DFT results

With DFT-r2SCAN, we obtain for BeGeAsP in Cc an RMS atomic displacement (Be, a axis, 298 K) of 0.088 Å, a root-mean-square displacement of beryllium atoms along b at 298 K of 0.088 Å, a u_rms of Be along c at 298 K of 0.088 Å, an RMS atomic displacement (Ge, a axis, 298 K) of 0.075 Å, a root-mean-square displacement of germanium atoms along b at 298 K of 0.075 Å and a u_rms of Ge along c at 298 K of 0.074 Å.
With r2SCAN + SOC, we obtain for Ta2PtSe7 in C2/m (remark: The undoped crystal's own electrons and holes change the coefficient by 10 μV/K or more up to 10²⁰ per cm³ at 300 K, up to 10²¹ at 600 K and up to 10²¹ at 900 K, and the second set's often at heavier doping and lower temperature too. Those values, of which some even have their sign reversed, hang on the overlap, and on giving electrons and holes the same relaxation time. r2SCAN can close a real gap) an undoped Seebeck coefficient along the third-best conducting direction at 300 K of 4 μV/K and an undoped Seebeck coefficient along the third-best conducting direction at 600 K of 14 μV/K.
Calculations on Fe5CoGa2 in Pbam with r2SCAN + SOC yield a m_orb(Co) for M ∥ c of 0.077 μ_B.
Calculations on iridium-193 Mössbauer spectra of Ti2IrZn in P4/mmm with DFT-r2SCAN yield an Ir quadrupole splitting of 2.46 mm/s, an Ir-site Vzz of 16.0 ×10²¹ V/m² and an asymmetry parameter of the electric field gradient at Ir of 0.00.
With DFT-r2SCAN, we obtain for interstitial Pt in amorphous ZrO2 (mean over sites) (remark: the same calculation in HSE06 failed its lab check; a learned potential made the glass) a (0/+2) level relative to the valence band maximum of 1.99 eV.
With HSE06 + SOC, we obtain for La3Ta2N5Se2 in I4/mmm an intrinsic σ/τ at 300 K of 2.1e-06 ×10¹⁸ per Ω m s.
Calculations on the tungsten vacancy in double perovskite tricalcium tungstate (optimal growth conditions for forming the defect) with r2SCAN with HSE06 band edges yield a formation energy E_f of the defect with charge -4 for a Fermi level at the top of the valence band of 16.30 eV and a formation energy E_f of the defect with charge -6 for a Fermi level at the top of the valence band of 23.82 eV.
With DFT-r2SCAN, we obtain for iridium-193 Mössbauer spectra of IrCu4Zn3 in Immm an Ir quadrupole splitting of 1.48 mm/s, an Ir-site Vzz of 9.29 ×10²¹ V/m² and an asymmetry parameter of the electric field gradient at Ir of 0.46.
With r2SCAN+U, we obtain for MnGaNbO6 in P42nm a one-dimensional r.m.s. amplitude of vibration of manganese atoms at 298 K of 0.055 Å, a one-dimensional r.m.s. amplitude of vibration of gallium atoms at 298 K of 0.064 Å, a one-dimensional r.m.s. amplitude of vibration of niobium atoms at 298 K of 0.062 Å and a one-dimensional r.m.s. amplitude of vibration of oxygen atoms at 298 K of 0.070 Å.
With r2SCAN + SOC, we obtain for V3Zn in Cmmm a magnetic anisotropy energy density of 0.011 MJ/m³ and a MCA energy of 0.0018 meV per magnetic atom.
With r2SCAN + SOC, we obtain for Cr4GaAl in P4/mmm a magnetic anisotropy energy density of 0.055 MJ/m³ and a MCA energy of 0.0069 meV per magnetic atom.
With DFT-r2SCAN, we obtain for Y2PtZn5 in Cmcm a Pt-site Vzz of 30.2 ×10²¹ V/m² and an asymmetry parameter of the electric field gradient at Pt of 0.07.
With DFT-r2SCAN, we obtain for La6Ir2In in C2/m an Ir-site Vzz of 29.9 ×10²¹ V/m², an asymmetry parameter of the electric field gradient at Ir of 0.24, an Ir quadrupolar coupling magnitude of 590 MHz and a highest Ir NQR frequency of 298 MHz.
Calculations on a thallium-for-lead substitution in rock salt lead(II) telluride with DD-RSH-CAM (remark: further charges may be stable) yield a (-1/0) level relative to the valence band maximum of 0.00 eV and a (-1/0) level's depth below the conduction band minimum of 0.93 eV.
With DFT-r2SCAN, we obtain for CuCdAlS3 in Cm a one-dimensional r.m.s. amplitude of vibration of copper atoms at 0 K of 0.055 Å, a one-dimensional r.m.s. amplitude of vibration of cadmium atoms at 0 K of 0.045 Å, a one-dimensional r.m.s. amplitude of vibration of aluminum atoms at 0 K of 0.052 Å and a one-dimensional r.m.s. amplitude of vibration of sulfur atoms at 0 K of 0.051 Å.
With DFT-HSE06, we obtain for RbMn4S8 in R-3m a calculated E_gap of 0.2 eV.
Calculations on La3MnNi8 in R3m with r2SCAN + SOC yield a m_orb(Mn) for M ∥ c of 0.008 μ_B and a Mn orbital moment for magnetization along the a axis of 0.009 μ_B.
Calculations on K3AuSn4 in Pmmn with DFT-r2SCAN yield an Au-site Vzz of -40.3 ×10²¹ V/m², an asymmetry parameter of the electric field gradient at Au of 0.20, an Au quadrupolar coupling magnitude of 533 MHz and a highest Au NQR frequency of 268 MHz.
Calculations on iridium-193 Mössbauer spectra of BaIrAsF in P4/nmm with DFT-r2SCAN yield an Ir quadrupole splitting of -0.07 mm/s.
Calculations on Ti3Co2In in P4/mmm with r2SCAN + SOC yield a magnetic anisotropy energy density of -0.16 MJ/m³ and a MCA energy of -0.046 meV per magnetic atom.
With DFT-r2SCAN, we obtain for double perovskite NaSm2IrO6 an Ir-site Vzz of 28.6 ×10²¹ V/m² and an asymmetry parameter of the electric field gradient at Ir of 0.20.
With r2SCAN+rVV10, we obtain for Ba6IrS2Br3 in C2/m an E_hull of 11 meV per atom.
With r2SCAN+rVV10 with HSE06 band edges, we obtain for the cubic NbIr3(111)/trigonal CaMg2Bi2(0001) contact (remark: this method failed a lab check: a barrier's change between two metals on one substrate) a hole injection barrier of 0.27 eV.
Calculations on gold-197 Mössbauer spectra of La2Pd6AuB in C2/m with DFT-r2SCAN yield an Au quadrupole splitting of -4.23 mm/s, an Au-site Vzz of -39.7 ×10²¹ V/m² and an asymmetry parameter of the electric field gradient at Au of 0.16.
With DFT-r2SCAN, we obtain for ScCo2 on 4H-SiC(0001) a γ_int of 1.33 J/m2.
With r2SCAN + SOC, we obtain for ZnMnWO6 in P42nm a m_orb(Mn) for M ∥ c of -0.018 μ_B and a Mn orbital moment for magnetization along the a axis of -0.022 μ_B.
With DFT-HSE06, we obtain for a chlorine-for-sulfur substitution in Cs2Ni3S4 in P63/mmc (on the 4e position, fractional coordinates 0, 0, 0.15) a (0/+1) level relative to the valence band maximum of 0.87 eV and a (0/+1) level's depth below the conduction band minimum of 1.51 eV.
Calculations on gold-197 Mössbauer spectra of Au2InBi in Pmmn with DFT-r2SCAN yield an Au quadrupole splitting of -1.79 mm/s, an Au-site Vzz of -16.8 ×10²¹ V/m² and an asymmetry parameter of the electric field gradient at Au of 0.03.
With DFT-r2SCAN, we obtain for gold-197 Mössbauer spectra of La2Pt3AuSi4 in P-4m2 an Au quadrupole splitting of -0.99 mm/s, an Au-site Vzz of -9.31 ×10²¹ V/m² and an asymmetry parameter of the electric field gradient at Au of 0.00.
Calculations on Gd2CoGe2 in C2/m with DFT-r2SCAN yield a net spin moment of 2.7 Bohr magnetons per atom.
Calculations on a carbon-for-nitrogen substitution in Ba3Sr3Sb2N2 in P63/mmc with r2SCAN+rVV10 with HSE06 band edges yield a (-1/0) level's depth below the conduction band minimum of 0.45 eV.
With HSE06 + SOC, we obtain for CaSn4Se5 in Immm an intrinsic c-axis thermopower at 600 K of 11 μV/K.